## 4H(a)-tantalum(IV) selenide, C at the Se position (site 1 of 4), site fraction 1/32
rev-vdW-DF2 results
remark: doubtful: it includes the strain energy of another functional's geometry
substitutional energy: 2.32 eV

## monoclinic InAl$_{2}$As$_{3}$ (Cc), Ga at the In position, site fraction 1/8
GGA-PBEsol results
substitutional energy: -0.18 eV

## monoclinic lithium metaniobate (LiNbO$_{3}$) (Pm), N at the O position (2-fold site), site fraction 1/18
LDA results
remark: doubtful: it includes the strain energy of another functional's geometry
substitutional energy: 5.62 eV

## rhombohedral Ti$_{5}$C$_{3}$P$_{2}$ (R-3m), O at the C position (site 1 of 2), site fraction 1/12
MACE-MPA-0 (machine-learned potential) results
substitutional energy: -3.29 eV

## monoclinic HfZrNb$_{2}$S$_{8}$ (C2/m), P at the S position (site 1 of 4), site fraction 1/16
r2SCAN+rVV10 results
remark: doubtful
substitutional energy: 1.57 eV

## monoclinic In$_{4}$NPAs$_{2}$ (Pm), Sb at the P position, site fraction 1/4
HSE06 results
substitutional energy: 0.88 eV

## hexagonal TaNb$_{2}$AlB$_{8}$ (P6/mmm), Ti at the Ta position, site fraction 1/4
BEEF-vdW results
substitutional energy: -1.44 eV

## orthorhombic CsCuS (Cmcm), P at the S position, site fraction 1/12
GGA-PBEsol results
substitutional energy: 2.25 eV

## tetragonal LiCa$_{2}$NTe (P4/mmm), Pb at the Li position, site fraction 1/6
PET-OMat-S (machine-learned potential) results
substitutional energy: 2.21 eV

## tetragonal Hf$_{3}$Ge$_{2}$ (P4/mbm), Ru at the Hf position (6-fold site), site fraction 1/18
GGA-PBEsol results
substitutional energy: 1.57 eV

## monoclinic ZrTi$_{6}$Sn$_{4}$ (C2/m), Sb at the Sn position (12-fold site), site fraction 1/12
r2SCAN+SOC results
remark: doubtful: it includes the strain energy of another functional's geometry
substitutional energy: -0.46 eV

## MoNi5 (F-43m), Nb substituting for Mo, 1 in 4
WC results
remark: doubtful: it includes the strain energy of another functional's geometry
substitutional energy: -1.41 eV

## CoCuAl4 (P3m1), Si substituting for Al (next to 9 Al and 3 Cu), 1 in 16
GGA-PBEsol results
substitutional energy: 0.32 eV

## RhIn5 (I4/mcm), Pb substituting for In (10-fold site), 1 in 20
PET-OMat-S (machine-learned potential) results
substitutional energy: 0.64 eV

## brownmillerite C2A, Nb at the Ca position, site fraction 1/8
r²SCAN results
substitutional energy: 5.16 eV

## cubic perovskite strontium metasilicate, Sn at the Si position, site fraction 1/8
r2SCAN+D3(BJ)-ATM results
substitutional energy: 3.09 eV